First-principles data

## zinc-blende GaAs (space group F-43m), Rh on Ga's site, net spin 2 μB at charge 0 and 3 μB at charge -1
HSE06 results
remark: the spin is unsure; the carrier changes its orbital on the way; from an extrapolated curve; such barriers missed their lab check, and real ones can be far lower
classical hole trapping barrier from configuration-coordinate potential energy curves, defect charge -1 before capture: 0.48 eV